Calculated properties

r2SCAN molecular dynamics run on Si3N4, Si knock-on, β-Si3N4 structure, 4-fold coordinated by N, 182-atom supercell at 0 K, PKA direction [-0.54 0.06 0.49 -1], 34° from the nearest bond direction, impact parameter 0.3 Å with the Si atom 3.0 Å ahead finished: maximum excursion d_max of the primary knock-on atom (PKA) following a recoil of 11.9 eV = 0.99 angstrom, maximum excursion d_max of the primary knock-on atom (PKA) following a recoil of 17.2 eV = 1.34 angstrom, maximum excursion d_max of the primary knock-on atom (PKA) following a recoil of 20.6 eV = 1.51 angstrom, maximum excursion d_max of the primary knock-on atom (PKA) following a recoil of 24.8 eV = 1.66 angstrom, maximum excursion d_max of the primary knock-on atom (PKA) following a recoil of 29.7 eV = 1.80 angstrom, maximum excursion d_max of the primary knock-on atom (PKA) following a recoil of 35.7 eV = 1.94 angstrom
r²SCAN run on InGaZnO4 (R3m) with Ti on 25% of the Zn sites (3.1×10²¹ cm⁻³), crystal with Ga and Zn in separate layers, periodic array of neutral dopants, at the undoped r2SCAN lattice, site symmetry m, no spin-orbit coupling (remark: not checked against measurements; another form is close in energy, and other methods may prefer it) finished: Fermi energy E_F above the conduction-band minimum (CBM) = 1.909 eV
a mean-field microkinetic model on optB88-vdW//rev-vdW-DF2 (worse than guessing on published processes) run on Ir deposition on an Ir(100) substrate by thermal ALD with sequential exposures to IrF6 and then HCOOH, doses: 10 Pa for 2 s then 100 Pa for 10 s, with 5 s purges (remark: this model missed its lab check; etching; that may be false, as this functional puts deposition too far uphill) finished: net areal density of Ir atoms added per cycle at 400 °C = -2.4 atoms/nm²
r²SCAN run on B substituted at the Ta position in non-crystalline Ru37Ta37N26, site average (remark: not checked against measurements; a learned potential made the glass; some hops differ from the host atom's; only 1 site gave a value; sites were chosen for an easy hop of the host's atom) finished: defect-pair binding energy with a neighbouring V_Ta (positive: attractive, negative: repulsive) = 0.62 eV, difference in vacancy-mediated diffusion activation energy from Ta self-diffusion, taken as barrier difference less vacancy binding energy = -1.78 eV
PBEsol ΔSCF on r2SCAN+rVV10 geometries run on hydroxylated (001) surface of anatase TiO2 with 4.7 terminal OH groups per nm², O atom (bonded to P, and to Ti of the surface) of intact adsorbed BuPO3H2, coverage = 0.78/nm2 (remark: its lab check passed, but had no case like this; the real surface's full reconstruction is left out) finished: E_B(O 1s) (adsorbate-free surface E_vac = 0, calibrated to one experimental line) = 537.00 eV, O 1s binding energy shift relative to the substrate peak = 1.31 eV
transition-state theory on r2SCAN+rVV10 with PBEsol's prefactor run on single Sb adatom at an A step (with a square microfacet) of Pd(111) (remark: this method missed its lab check on barriers; the slab's magnetism may be an artefact; the prefactor is assumed, and may be tenfold off; only a scale, as the barrier is under 3 kT) finished: push-out rate per path for descending the step at 250 °C = 2.1e+11 s⁻¹, push-out rate per path for descending the step at 400 °C = 3.5e+11 s⁻¹
PBEsol run on α-cristobalite SiO2(101) slab bearing 4.9 single silanols (≡Si-OH) per square nanometer of surface, band of the C-C stretch of CH3 bonded to C (mixed with the Si-O stretch of O bonded to C and Si; O-C stretch of CH2 bonded to C and O; one mode per cell) at the reacting site after the step O-H* + SiMe3(OEt) → O-SiMe2(OEt)* + CH4, 1.6 nm² supercell (remark: not checked against measurements; the product may have lower forms) finished: infrared intensity per cell for polarization perpendicular to the surface = 50 km/mol
r2SCAN+rVV10 run on hydroxylated m-HfO2(001) with 7.6 bridging OH/nm², gain peak (mostly the O-H stretch of hydrogen-bonded OH bonded to two Hf; the higher in wavenumber of 2 such) in the infrared difference spectrum (after less before, reacting groups only, field normal to the surface, 20 cm-1 line width) of the step O-H* + O-HfCl3* → (O)2HfCl2* + HCl (earlier: HfCl4 binds at O-H and loses Cl as HCl; one surface proton had also moved), 1.1 nm² supercell (remark: not checked against measurements; the product may have lower forms) finished: increase in infrared intensity per cell (equivalent single line of the same height) = 3.2 km/mol
r²SCAN run on 4H-SiC, Mg–P defect pair (Mg_Si–P_C), 4H polytype, charge +1, nearly C3v symmetry, local vibrational mode: the 2nd highest of 3, mostly of atoms other than the defect's Mg, in a phonon gap (remark: its lab check passed, but had no case like this; the ground state's spin is unsure) finished: wave number within the harmonic approximation = 713 cm^-1, harmonic vibrational frequency (96-site supercell, single k-point) = 719 cm^-1, harmonic vibrational frequency with carbon-13 substituted for carbon-12 at a neighbouring site 2.48 Å from the defect's magnesium atom = 701 cm^-1
rev-vdW-DF2 run on the reaction N2H4* → 2 NH2* on Mo(110) precovered with 2.9 (CH3)3CN per nm², 1.75 nm² cell (remark: this method missed its lab check on clean surfaces' barriers) finished: activation energy (E_a) relative to the adsorbed reactant state = 0.33 eV, reverse activation barrier from the separately adsorbed products = 3.19 eV
RPBE ΔSCF on r2SCAN+rVV10 geometries run on clean Cu(111), N atom (bonded to 2 C and W, and to Cu of the surface; one of 2 alike) of intact adsorbed W(NtBu)2(NMe2)2, coverage = 0.67/nm2 (remark: its lab check passed, but had no case like this) finished: N 1s BE (vs. E_F, one-point calibration to experiment) = 398.71 eV
rev-vdW-DF2 run on SiFI3 adsorbed on Si-terminated Mo5Si3(110) finished: closest I(ads)–Mo(surf) contact = 2.83 angstrom, F-Si bond length of the adsorbed species = 1.61 angstrom, largest Si-I bond length inside the adsorbate = 2.67 angstrom